When a Si substitutional on Al (Si(Al)) (next to 3 Rh) in Al₆CoRh (space group P-6m2, hexagonal) (on 1 of 24 sublattice sites) is calculated with DFT-PBE, the density of states within about 0.4 eV of the Fermi energy is 0.269 states/eV per atom.